Computed values

Compound	Case	Functional	Interatomic distance R(Si-N) of the newly created bond in the second product [Å]	MBO of the newly formed Si–N bond in product 2	q_Hirshfeld(Si) at the reaction site in the second product [e]
gas-phase ligand exchange Ru(Me-amd)2(CO)2 + Si2H6 → RuH(Me-amd)(CO)2 + CH3NC(CH3)N(CH3)SiH2SiH3	Me-amd: N,N'-dimethylacetamidinate	ωB97X-D3(BJ)	1.77	1.12	0.25